1. monoclinic Na3CrCO7P (P21/m, monoclinic): r²SCAN+U conduction-band effective mass 12.00 m₀
2. LiInPaBr6 (P-31c): r²SCAN+rVV10 conduction-band effective mass 25.00 m₀
3. monoclinic PbN2Cl2 (C2/m, monoclinic): r²SCAN+rVV10 conduction-band effective mass 0.67 m₀
4. monoclinic SnCuLa2O6 (P21/m, monoclinic): DFT-r2SCAN conduction-band effective mass 2.50 m₀
5. rhombohedral Zr3N4 (R-3m, rhombohedral): DFT-r2SCAN conduction-band effective mass 0.82 m₀
6. monoclinic MnNaF4 (P21/c, monoclinic): r²SCAN+U conduction-band effective mass 9.90 m₀
7. Rb2LaUSe4 (P2/m): r²SCAN+rVV10 conduction-band effective mass 0.63 m₀
8. triclinic CaAsO3 (P-1, triclinic): DFT-r2SCAN conduction-band effective mass 2.40 m₀
9. monoclinic GeO2N (Pm, monoclinic): r²SCAN+rVV10 conduction-band effective mass 0.73 m₀
10. orthorhombic SmCsSiS4 (P212121, orthorhombic): r²SCAN+rVV10 conduction-band effective mass 1.70 m₀
11. monoclinic CdKBr2Cl (P21/m, monoclinic): r²SCAN+rVV10 conduction-band effective mass 0.41 m₀
12. Cs3Al2H9 (P63/mmc): DFT-r2SCAN conduction-band effective mass 0.52 m₀
13. monoclinic HgAg2SiSe3S (Cm, monoclinic): r²SCAN+rVV10 conduction-band effective mass 0.19 m₀
14. monoclinic Pa2MnZnO8 (C2, monoclinic): DFT-r2SCAN conduction-band effective mass 4.60 m₀
15. trigonal PbGe4O9 (P321, trigonal): DFT-r2SCAN conduction-band effective mass 0.84 m₀
16. monoclinic Ca3SiN3F (C2/c, monoclinic): DFT-r2SCAN conduction-band effective mass 0.53 m₀
17. rhombohedral Li3KB4O8 (R-3, rhombohedral): DFT-r2SCAN conduction-band effective mass 0.77 m₀
18. trigonal CsLuSe2O8 (P-3, trigonal): DFT-r2SCAN conduction-band effective mass 0.62 m₀
19. monoclinic RbHSO4 (P21/c, monoclinic): DFT-r2SCAN conduction-band effective mass 0.53 m₀
20. triclinic BaBi6O20As4 (P-1, triclinic): DFT-r2SCAN conduction-band effective mass 1.20 m₀
21. hexagonal AuLuS2 (P63/mmc, hexagonal): r²SCAN+rVV10 conduction-band effective mass 0.54 m₀
22. HgAl2Te3S (P1): r²SCAN+rVV10 conduction-band effective mass 0.24 m₀
23. triclinic Ti3Bi6TeO18 (P1, triclinic): DFT-r2SCAN conduction-band effective mass 1.20 m₀
24. rhombohedral Mn3NiO8 (R-3m, rhombohedral): r²SCAN+U conduction-band effective mass 1.40 m₀
25. rhombohedral BiSb3Te6 (R-3m, rhombohedral): r²SCAN+rVV10 conduction-band effective mass 0.17 m₀
26. monoclinic Ba5Bi2O11 (C2, monoclinic): DFT-r2SCAN conduction-band effective mass 1.10 m₀
27. monoclinic InZnKCl4 (P21/m, monoclinic): r²SCAN+rVV10 conduction-band effective mass 0.74 m₀
28. tetragonal Hf3Ba8Sb4O24 (I4/mmm, tetragonal): DFT-r2SCAN conduction-band effective mass 0.59 m₀
29. rhombohedral KAl3S2O14H6 (R-3m, rhombohedral): DFT-r2SCAN conduction-band effective mass 0.51 m₀
30. orthorhombic Mo2SBr2 (Cmcm, orthorhombic): r²SCAN+rVV10 conduction-band effective mass 1.40 m₀
31. monoclinic ZnNaKO2 (C2/c, monoclinic): DFT-r2SCAN conduction-band effective mass 0.38 m₀
32. monoclinic Be2BaCl6 (C2/c, monoclinic): r²SCAN+rVV10 conduction-band effective mass 2.00 m₀